Simulation summary

| Crystal | Case | Method | Remark | Result |
|---|---|---|---|---|
| MoO₂(CH₃)Cl(a) → MoO₂Cl(a) + CH₃(a) on the molybdenum (321) surface | - | rev-vdW-DF2 | this method puts whole depositions too far uphill | reaction energy (each species adsorbed separately) -0.64 eV |
| the reaction CH2CCH* → CH2C* + CH* on Cu(111) | - | r²SCAN+rVV10//rev-vdW-DF2 | not checked against measurements | reaction energy (each species adsorbed separately) 1.34 eV |
| surface decomposition of Ru(CH₃CH)* to Ru* + CH₃CH* over Ru(101̄1) | - | r²SCAN+rVV10//rev-vdW-DF2 | this method puts whole depositions too far uphill | reaction energy (each species adsorbed separately) -0.25 eV |
| clean TiN (100) facet | reaction [C2H6N]* + Ru(EtCp)(dmpd) → dmpd* + [C2H6N]Ru(EtCp)* (Ru(EtCp)(dmpd) = (2,4-dimethylpentadienyl)(ethylcyclopentadienyl)ruthenium) at a full inhibitor layer of bis(dimethylamino)dimethylsilane (bound by SiMe2(NMe2)2 → SiC4H12N* + C2H6N*; 1.1 per nm²), less one molecule per cell,, simulation cell cross-section 1.78 nm² | optB88-vdW//r²SCAN+rVV10 | not checked against measurements; a structure isn't fully relaxed; its electronic state is in doubt; other bonds change too | reaction energy (from the separated reactants to the adsorbed products) 0.41 eV |
| reaction CH3NCH* → CH3N* + CH* on Mo/Si-terminated tetragonal MoSi2(110) | - | RPBE//rev-vdW-DF2 | not checked against measurements | reaction energy (each species adsorbed separately) -0.91 eV |
| H₂(ads) → 2 H(ads) on Rh(111) covered with 3.0 PF₃ nm⁻² | cell cross-section 1.01 nm^2 | optB88-vdW//rev-vdW-DF2 | not checked against measurements; it may split as it lands | reaction energy (each species adsorbed separately) -0.49 eV |
| Al(CH₃)Br* fragmentation step giving AlBr* + CH₃* on an Al₃Sc(111) slab with an Al/Sc mixed termination | - | optB88-vdW//rev-vdW-DF2 | this method puts whole depositions too far uphill | reaction energy (each species adsorbed separately) 0.41 eV |
| Re(0001) at a terrace loading of 1.0 F/nm² | etch step *ReO3 + *F → ReO3F(g) (the Re is an adatom, and takes F from the terrace), 1.05 nm^2 surface supercell | r²SCAN+rVV10 | not checked against measurements | reaction energy (to the separated products) 3.41 eV |
| ZrO₂ with an amorphous structure | reaction Zr-O + H2 → Zr-H + H-O of one molecule with one Zr-O bond, mean value for 3 representative bonds | r²SCAN on r²SCAN+rVV10 geometries | the same calculation in r2SCAN+rVV10 missed its lab check on reaction energies; a learned potential made the glass; the search is unsure in glasses with a metal; at some sites the attacked bond doesn't fully break | reaction energy (from the free gas and the empty glass, negative if favourable) 1.59 eV |
| H atom transfer from adsorbed Nb(CH₃)₂ to the Si-terminated NbSi₂(101̄2) surface, leaving Nb(CH₂)(CH₃)* | - | RPBE//rev-vdW-DF2 | this method puts whole depositions too far uphill; a bond is so stretched that an adsorbate may be little more than its pieces | reaction energy (each species adsorbed separately) -0.27 eV |
| H-covered Si(110) | reaction GaCl3(g) + H* → GaCl2* + HCl(g) (exchange with a surface group; the two bonds swap partners) at a surface Si atom, periodic surface cell, 1.25 nm² | rev-vdW-DF2//r²SCAN+rVV10 | not checked against measurements; other bonds change too | reaction energy (from the separated reactants to the separated products) 0.19 eV; reaction energy (from the separated reactants to the adsorbed products, before desorption) -0.01 eV; desorption energy of the gaseous product 0.21 eV |
| CH₃CH₂CH₂CH₂* → CH₃CH₂CH₂CH* + H* on W(110) | - | RPBE//rev-vdW-DF2 | not checked against measurements | reaction energy (each species adsorbed separately) -0.44 eV |